First-principles data

α-TeO2 (P41212), Ag on Te's site by HSE06 => upper limit of the stable charge-state range 1 e, lowest charge state that is stable -3 e
aniline adsorbed on fluorinated rutile GeO2(110), with 5.6 terminal F and 5.6 bridging F per nm², adsorbed without dissociation, 0.93/nm² by r2SCAN+rVV10 (remark: the gap nearly closes, so it's sensitive to the cell and method) => adsorbate net charge from Bader analysis 0.59 e, adsorption-induced vacuum level shift -1.89 eV, absolute Hirshfeld spin moment of the adsorbate 0.56 μB
HfC (Fm-3m, No. 225), Ag substitutional on C, rich limits from the elemental reference phases or the onset of spontaneous vacancy formation, neglecting secondary compound phases by r²SCAN (remark: not checked against measurements) => dissolution energy of Ag from bulk Ag (Hf-rich) 3.85 eV, dissolution energy of Ag from bulk Ag (C-rich) 5.29 eV
amorphous Si3N4 with 4.3 NH2 and 4.3 NH per nm², etch step (*N)Si(OH)3 + H2O(g) → *NH + Si(OH)4(g) (H2O breaking the last Si-N back bond, with a neighbouring group of the surface as the proton's relay; once the site has reacted with 2 H2O), at the Si that starts bonded to O at 1.62, O at 1.64, O at 1.64 and N at 1.75 Å, whose 1.75 Å bond breaks, 1.16 nm² cell by HSE06-D3(BJ)//r2SCAN+rVV10 (remark: r2SCAN+rVV10 missed its lab check on barriers; its edge-sharing tetrahedra may be unusually reactive; one patch of a glass that a learned potential made; one site of one small amorphous model; the surface is metastable, as it has a lower form) => energy barrier from the adsorbed reactants to the transition state 1.45 eV, E(TS) − E(separated reactants) 0.88 eV, Ea,rev (from adsorbed products) 1.73 eV, overall reaction barrier, taken as the greatest climb from any state to a later one on the energy profile including desorption 1.45 eV